{"formula": "amorphous Ga2O3", "case": "reaction Ga-O + H2 → Ga-H + H-O of one molecule with one Ga-O bond, at one 1.87 Å bond picked as typical, with the attacked Ga bonded to 4 O, and the leaving O to 3 Ga at angles of 111° and 121° to the bond", "xc": "PBE0-D3(BJ) on r2SCAN+rVV10 geometries", "remark": "barely checked against measurements; a learned potential made the glass; other bonds change too; probably about 0.2 eV too low, to judge by coupled cluster on molecules; the search is unsure in glasses with a metal; reducing the cations instead may be far more favourable", "reaction barrier measured from the free molecule and the empty glass [eV]": 2.27, "E_act with respect to the molecule's most favorable state next to the bond [eV]": 1.30}
{"formula": "In2O3 (amorphous)", "case": "reaction In-O + H2 → In-H + H-O of one molecule with one In-O bond, one 2.05 Å bond screened for low product energy, nearest neighbours 5 O for the attacked In and 3 In for the leaving O, whose remaining bonds lie 100° and 141° from this one", "xc": "rev-vdW-DF2 on r2SCAN+rVV10 geometries", "remark": "barely checked against measurements; a learned potential made the glass; probably about 0.2 eV too low, to judge by coupled cluster on molecules; the search is unsure in glasses with a metal; reducing the cations instead may be far more favourable; the attacked bond doesn't fully break", "reaction barrier measured from the free molecule and the empty glass [eV]": 0.92, "E_act with respect to the molecule's most favorable state next to the bond [eV]": 0.10}
{"formula": "amorphous SiCN:H with a hydrogen content of 21 at.% (simulation cell Si46N32C26H28)", "case": "reaction Si-H + HCl → Si-Cl + H2 of one molecule with one Si-H bond, for a single site chosen for its low-energy transition state, bond length 1.49 Å, the Si under attack bound to 1 H and 3 C and the departing H to 1 Si", "xc": "PBE0-D3(BJ) on r2SCAN+rVV10 geometries", "remark": "barely checked against measurements; the glass is a bond-switching model; this glass's gap and easiest reactions may be those of defects; probably about 0.2 eV too low, to judge by coupled cluster on molecules", "reaction barrier measured from the free molecule and the empty glass [eV]": 0.79, "E_act with respect to the molecule's most favorable state next to the bond [eV]": 1.10}
{"formula": "amorphous SiOCN (hydrogen content 11 at.%, cell composition Si40O40N18C10H14)", "case": "reaction Si-C + H2S → Si-SH + H-C of one molecule with one Si-C bond, minimum over the sampled bonds of this type", "xc": "r2SCAN+rVV10", "remark": "barely checked against measurements; the glass is a bond-switching model; probably about 0.2 eV too low, to judge by coupled cluster on molecules; includes a lasting rearrangement of the glass", "reaction barrier measured from the free molecule and the empty glass [eV]": 1.19}
{"formula": "amorphous SiBCN with 8% H (modelled as Si28B24N54C8H10)", "case": "reaction B-N + CH3OH → B-OCH3 + H-N of one molecule with one B-N bond, lowest found in a search over such bonds", "xc": "r2SCAN+rVV10", "remark": "barely checked against measurements; the glass is a bond-switching model; this glass's gap and easiest reactions may be those of defects; probably about 0.2 eV too low, to judge by coupled cluster on molecules; the molecule may have easier ways to react; the attacked bond doesn't fully break", "reaction barrier measured from the free molecule and the empty glass [eV]": -0.73}
{"formula": "Al3O3N (amorphous)", "case": "reaction Al-O + H2 → Al-H + H-O of one molecule with one Al-O bond, arithmetic mean across 2 typical bonds", "xc": "rev-vdW-DF2 on r2SCAN+rVV10 geometries", "remark": "barely checked against measurements; a learned potential made the glass; probably about 0.2 eV too low, to judge by coupled cluster on molecules; the search is unsure in glasses with a metal; the molecule may have easier ways to react; at some sites the attacked bond doesn't fully break", "reaction barrier measured from the free molecule and the empty glass [eV]": 2.52}
{"formula": "amorphous Zn2SiO4", "case": "reaction Si-O + H2 → Si-H + H-O of one molecule with one Si-O bond, mean over 3 typical bonds", "xc": "r2SCAN on r2SCAN+rVV10 geometries", "remark": "barely checked against measurements; a learned potential made the glass; probably about 0.2 eV too low, to judge by coupled cluster on molecules; the search is unsure in glasses with a metal; reducing the cations instead may be far more favourable; many such bonds gave no path; at some sites the attacked bond doesn't fully break; a higher saddle may lie on the way; at some sites a higher saddle may lie on the way", "reaction barrier measured from the free molecule and the empty glass [eV]": 2.12, "E_act with respect to the molecule's most favorable state next to the bond [eV]": 2.00}
{"formula": "α-cristobalite SiO2(101) surface with 4.9 single silanol groups/nm²", "case": "reaction O-InMe2* + H → O-InMe* + CH4 (ligand's removal by a hydrogen atom; following O-H* + InMe3 → O-InMe2* + CH4; the grafted In is bonded to one O and one OH of the surface), 1.63 nm² supercell", "xc": "r2SCAN+rVV10", "remark": "not checked against measurements; a lower path may exist", "relative energy of the TS (separated reactants = 0) [eV]": -0.32, "ΔE‡_rev (adsorbed products → TS) [eV]": 1.73, "overall activation energy (maximum energy increase from any state to any later state, including desorption) [eV]": 0.17}
{"formula": "organosilicate glass (SiCOH) with CH2 as a quarter of its bridges (modelled as Si32C16O48H32)", "case": "reaction Si-O + CH3OH → Si-OCH3 + H-O of one molecule with one Si-O bond, mean over 3 typical bonds", "xc": "r2SCAN+rVV10", "remark": "barely checked against measurements; the glass is a bond-switching model; probably about 0.2 eV too low, to judge by coupled cluster on molecules; a higher saddle may lie on the way; at some sites a higher saddle may lie on the way", "reaction barrier measured from the free molecule and the empty glass [eV]": 1.74, "E_act with respect to the molecule's most favorable state next to the bond [eV]": 2.37}
{"formula": "GeS2 (amorphous)", "case": "reaction S-S + CH3OH → S-OCH3 + H-S of one molecule with one S-S bond, representative 2.05 Å S–S bond, attacked S with 1 S + 1 Ge neighbours, leaving S with 1 S + 1 Ge at 93° to the bond", "xc": "PBE0-D3(BJ) on r2SCAN+rVV10 geometries", "remark": "barely checked against measurements; a learned potential made the glass; probably about 0.2 eV too low, to judge by coupled cluster on molecules; the highest of 2 saddles", "reaction barrier measured from the free molecule and the empty glass [eV]": 2.47, "E_act with respect to the molecule's most favorable state next to the bond [eV]": 2.78}
{"formula": "hydrogenated amorphous silicon carbide (a-SiC:H, 42 at.% H, Si40C44H60 cell)", "case": "reaction Si-C + CH3OH → Si-OCH3 + H-C of one molecule with one Si-C bond, at a representative 1.89 Å Si–C bond, with the attacked Si coordinated by 4 C, and the leaving C by 2 H and 2 Si at 105°, 107° and 115° to that bond", "xc": "r2SCAN+rVV10", "remark": "barely checked against measurements; the glass is a bond-switching model; probably about 0.2 eV too low, to judge by coupled cluster on molecules; the highest of 2 saddles; a higher saddle may lie on the way", "reaction barrier measured from the free molecule and the empty glass [eV]": 3.28, "E_act with respect to the molecule's most favorable state next to the bond [eV]": 3.19}
{"formula": "WO3 (amorphous)", "case": "reaction W-O + H2O → W-OH + H-O of one molecule with one W-O bond, site selected as typical, W–O distance 1.83 Å, first shell of 6 O for the attacked W and 2 W for the leaving O, W–O–W = 112°", "xc": "r2SCAN on r2SCAN+rVV10 geometries", "remark": "barely checked against measurements; a learned potential made the glass; its cells are open ones, with large voids; probably about 0.2 eV too low, to judge by coupled cluster on molecules; the search is unsure in glasses with a metal; the attacked bond doesn't fully break", "reaction barrier measured from the free molecule and the empty glass [eV]": 0.56}
{"formula": "Si(100)-(2×1), with one H on each dimer atom", "case": "etch step (*Si)2(*SiH)Si(NH2) + HCl(g) → (*Si)2SiCl(NH2) + *SiH2 (HCl breaking the Si-Si dimer bond), 1.18 nm² cell", "xc": "RPBE//r2SCAN+rVV10", "remark": "r2SCAN+rVV10 missed its lab check on barriers; a higher saddle may lie on the way", "relative TS energy (separated reactants = 0) [eV]": 1.24, "reverse activation energy [eV]": 1.48}
{"formula": "Y2O3 (amorphous)", "case": "reaction Y-O + H2 → Y-H + H-O of one molecule with one Y-O bond, single 2.32 Å bond picked for low TS energy, attacked Y 6-fold coordinated by O, leaving O 3-fold coordinated by Y with its other bonds at 96° and 131° to this one", "xc": "rev-vdW-DF2 on r2SCAN+rVV10 geometries", "remark": "barely checked against measurements; a learned potential made the glass; other bonds change too; probably about 0.2 eV too low, to judge by coupled cluster on molecules; the search is unsure in glasses with a metal", "reaction barrier measured from the free molecule and the empty glass [eV]": 0.33}
{"formula": "hydrogenated amorphous silicon, with 10% H (modelled as H12Si108)", "case": "reaction Si-H + H2S → Si-SH + H2 of one molecule with one Si-H bond, at one 1.49 Å bond picked as typical, with the attacked Si bonded to 2 H and 2 Si, and the leaving H to 1 Si", "xc": "rev-vdW-DF2 on r2SCAN+rVV10 geometries", "remark": "barely checked against measurements; a learned potential made the glass; some cells of the glass have a lower form; probably about 0.2 eV too low, to judge by coupled cluster on molecules", "reaction barrier measured from the free molecule and the empty glass [eV]": 1.54}
{"formula": "GeSe2 (amorphous)", "case": "reaction Ge-Se + HCl → Ge-Cl + H-Se of one molecule with one Ge-Se bond, site selected as typical, Ge–Se distance 2.36 Å, first shell of 4 Se for the attacked Ge and 2 Ge for the leaving Se, Ge–Se–Ge = 102°", "xc": "r2SCAN+rVV10", "remark": "barely checked against measurements; a learned potential made the glass; probably about 0.2 eV too low, to judge by coupled cluster on molecules", "reaction barrier measured from the free molecule and the empty glass [eV]": 1.09, "E_act with respect to the molecule's most favorable state next to the bond [eV]": 0.65}
{"formula": "Ge(100)-(2×1), with one Cl on each dimer atom", "case": "etch step (*Ge)GeCl3 + Br(g) → *Ge• + GeBrCl3(g) (Br• breaking the last Ge-Ge back bond; once the site has reacted with 2 Cl2), 1.28 nm² cell", "xc": "rev-vdW-DF2//r2SCAN+rVV10", "remark": "r2SCAN+rVV10 missed its lab check on barriers; includes the strain of a crowded layer; semilocal DFT tends to lower or remove radicals' barriers; without the halogen atom's spin-orbit coupling", "transition-state energy vs. reactants at infinite separation [eV]": -0.06}
{"formula": "TiSi2O6 (amorphous)", "case": "reaction Si-O + NH3 → Si-NH2 + H-O of one molecule with one Si-O bond, site selected as typical, Si–O distance 1.61 Å, first shell of 4 O for the attacked Si and 2 Si for the leaving O, Si–O–Si = 134°", "xc": "r2SCAN+rVV10", "remark": "barely checked against measurements; a learned potential made the glass; other bonds change too; probably about 0.2 eV too low, to judge by coupled cluster on molecules; the search is unsure in glasses with a metal; the attacked bond doesn't fully break; counted from a lower form of the glass", "reaction barrier measured from the free molecule and the empty glass [eV]": 1.76}
{"formula": "amorphous HfAl2O5", "case": "reaction Hf-O + NH3 → Hf-NH2 + H-O of one molecule with one Hf-O bond, at one 3.89 Å bond picked for a low transition state, with the attacked Hf bonded to 6 O, and the leaving O to 1 Al and 2 Hf at angles of 64°, 67° and 134° to the bond", "xc": "rev-vdW-DF2 on r2SCAN+rVV10 geometries", "remark": "barely checked against measurements; a learned potential made the glass; other bonds change too; probably about 0.2 eV too low, to judge by coupled cluster on molecules; the search is unsure in glasses with a metal; the attacked bond doesn't fully break; a higher saddle may lie on the way; counted from a lower form of the glass", "reaction barrier measured from the free molecule and the empty glass [eV]": 0.03}
{"formula": "amorphous Hf2Si2O5N2", "case": "reaction Si-N + HCl → Si-Cl + H-N of one molecule with one Si-N bond, at one 1.75 Å bond picked for a low transition state, with the attacked Si bonded to 2 O and 2 N, and the leaving N to 3 Si at angles of 110° and 120° to the bond", "xc": "r2SCAN on r2SCAN+rVV10 geometries", "remark": "barely checked against measurements; a learned potential made the glass; other bonds change too; probably about 0.2 eV too low, to judge by coupled cluster on molecules; the search is unsure in glasses with a metal; the attacked bond doesn't fully break; a higher saddle may lie on the way", "reaction barrier measured from the free molecule and the empty glass [eV]": 1.70}
{"formula": "GeSe (amorphous)", "case": "reaction Ge-Se + CH3OH → Ge-OCH3 + H-Se of one molecule with one Ge-Se bond, single representative bond, d(Ge–Se) = 2.42 Å, ∠Ge–Se–Ge = 93°, attacked Ge bonded to 3 Se + 1 Ge, leaving Se to 2 Ge", "xc": "r2SCAN+rVV10", "remark": "barely checked against measurements; a learned potential made the glass; probably about 0.2 eV too low, to judge by coupled cluster on molecules; leaves out any barrier to the bond's final parting; a higher saddle may lie on the way", "reaction barrier measured from the free molecule and the empty glass [eV]": 2.61, "E_act with respect to the molecule's most favorable state next to the bond [eV]": 1.58}
{"formula": "amorphous Ta2O5", "case": "reaction Ta-O + H2S → Ta-SH + H-O of one molecule with one Ta-O bond, mean over 2 typical bonds", "xc": "PBE0-D3(BJ) on r2SCAN+rVV10 geometries", "remark": "barely checked against measurements; a learned potential made the glass; probably about 0.2 eV too low, to judge by coupled cluster on molecules; the search is unsure in glasses with a metal; many such bonds gave no path; the molecule may have easier ways to react; at some sites the attacked bond doesn't fully break", "reaction barrier measured from the free molecule and the empty glass [eV]": 2.32}
{"formula": "hydroxylated monoclinic ZrO2(-111) with 2.3 singly coordinated (terminal) OH, 2.3 bridging OH and 2.3 H2O per nm²", "case": "reaction O-H* + MgCp2 → O-Mg(C5H5)* + CpH (first ligand exchange), 1.33 nm² surface cell", "xc": "HSE06-D3(BJ)//r2SCAN+rVV10", "remark": "r2SCAN+rVV10 missed its lab check on barriers; a higher saddle may lie on the way", "saddle-point energy relative to the separated reactants [eV]": -1.07, "ΔE‡_rev (adsorbed products) [eV]": 0.77}
{"formula": "GeO2 (amorphous)", "case": "reaction Ge-O + HBr → Ge-Br + H-O of one molecule with one Ge-O bond, arithmetic mean across 3 typical bonds", "xc": "r2SCAN on r2SCAN+rVV10 geometries", "remark": "barely checked against measurements; a learned potential made the glass; probably about 0.2 eV too low, to judge by coupled cluster on molecules; at some sites the attacked bond doesn't fully break; at some sites a higher saddle may lie on the way", "reaction barrier measured from the free molecule and the empty glass [eV]": 0.90, "E_act with respect to the molecule's most favorable state next to the bond [eV]": 0.94}
{"formula": "amorphous silicon oxycarbide with 9% C and no H (modelled as Si42C10O64)", "case": "reaction Si-O + HBr → Si-Br + H-O of one molecule with one Si-O bond, at one 1.67 Å bond picked as typical, with the attacked Si bonded to 3 O and 1 C, and the leaving O to 2 Si at an angle of 131° to the bond", "xc": "r2SCAN on r2SCAN+rVV10 geometries", "remark": "barely checked against measurements; the glass is a bond-switching model; probably about 0.2 eV too low, to judge by coupled cluster on molecules", "reaction barrier measured from the free molecule and the empty glass [eV]": 2.35, "E_act with respect to the molecule's most favorable state next to the bond [eV]": 2.60}
{"formula": "As2Se3 (amorphous)", "case": "reaction As-Se + HCl → As-Cl + H-Se of one molecule with one As-Se bond, site selected as typical, As–Se distance 2.42 Å, first shell of 3 Se for the attacked As and 2 As for the leaving Se, As–Se–As = 100°", "xc": "r2SCAN+rVV10", "remark": "barely checked against measurements; a learned potential made the glass; probably about 0.2 eV too low, to judge by coupled cluster on molecules; a higher saddle may lie on the way", "reaction barrier measured from the free molecule and the empty glass [eV]": 1.19, "E_act with respect to the molecule's most favorable state next to the bond [eV]": 0.40}
{"formula": "ZnSnO3 (amorphous)", "case": "reaction Sn-O + H2O → Sn-OH + H-O of one molecule with one Sn-O bond, at one 2.02 Å bond chosen for a low-lying TS, where the attacked Sn has 5 O neighbors and the leaving O has 1 Zn and 2 Sn, at 117° and 141° to the bond", "xc": "r2SCAN on r2SCAN+rVV10 geometries", "remark": "barely checked against measurements; a learned potential made the glass; other bonds change too; probably about 0.2 eV too low, to judge by coupled cluster on molecules; the search is unsure in glasses with a metal; the energy may include a settling of the glass", "reaction barrier measured from the free molecule and the empty glass [eV]": 0.56}
{"formula": "Si28B6P4O75 glass (a borophosphosilicate with Si, B and P in the atomic proportions 14:3:2)", "case": "reaction B-O + H2S → B-SH + H-O of one molecule with one B-O bond, single site chosen for a low-energy product: bond length 1.36 Å, B under attack bound to 3 O, departing O bound to 1 B and 1 Si with a bond angle of 149°", "xc": "r2SCAN+rVV10", "remark": "barely checked against measurements; the glass is a bond-switching model; probably about 0.2 eV too low, to judge by coupled cluster on molecules", "reaction barrier measured from the free molecule and the empty glass [eV]": 1.43, "E_act with respect to the molecule's most favorable state next to the bond [eV]": 1.77}
{"formula": "HfO2 (amorphous)", "case": "reaction Hf-O + H2S → Hf-SH + H-O of one molecule with one Hf-O bond, attack at the Hf of one HfO5 unit, 2.01 Å bond taken as typical, leaving O shared by 3 Hf at 104° and 137° to this bond", "xc": "r2SCAN+rVV10", "remark": "barely checked against measurements; a learned potential made the glass; other bonds change too; probably about 0.2 eV too low, to judge by coupled cluster on molecules; the search is unsure in glasses with a metal; the attacked bond doesn't fully break", "reaction barrier measured from the free molecule and the empty glass [eV]": 4.80, "E_act with respect to the molecule's most favorable state next to the bond [eV]": 0.15}
{"formula": "InGaZnO4 (amorphous)", "case": "reaction Zn-O + NH3 → Zn-NH2 + H-O of one molecule with one Zn-O bond, typical site, 1.97 Å Zn–O bond between the attacked Zn (bonded to 5 O) and the leaving O (bonded to 1 Ga, 1 Zn and 1 In, at 99° and 126° to the bond)", "xc": "r2SCAN on r2SCAN+rVV10 geometries", "remark": "barely checked against measurements; a learned potential made the glass; other bonds change too; probably about 0.2 eV too low, to judge by coupled cluster on molecules; the search is unsure in glasses with a metal; the attacked bond doesn't fully break", "reaction barrier measured from the free molecule and the empty glass [eV]": 2.34}
{"formula": "borosilicate glass (Si30B8O72 model, Si:B = 15:4)", "case": "reaction Si-O + NH3 → Si-NH2 + H-O of one molecule with one Si-O bond, arithmetic mean across 3 typical bonds", "xc": "r2SCAN on r2SCAN+rVV10 geometries", "remark": "barely checked against measurements; the glass is a bond-switching model; probably about 0.2 eV too low, to judge by coupled cluster on molecules", "reaction barrier measured from the free molecule and the empty glass [eV]": 1.76}
{"formula": "Al2SiO5 (amorphous)", "case": "reaction Al-O + HCl → Al-Cl + H-O of one molecule with one Al-O bond, minimum over the sampled bonds of this type", "xc": "r2SCAN+rVV10", "remark": "barely checked against measurements; a learned potential made the glass; probably about 0.2 eV too low, to judge by coupled cluster on molecules; the search is unsure in glasses with a metal; the molecule may have easier ways to react", "reaction barrier measured from the free molecule and the empty glass [eV]": -0.30}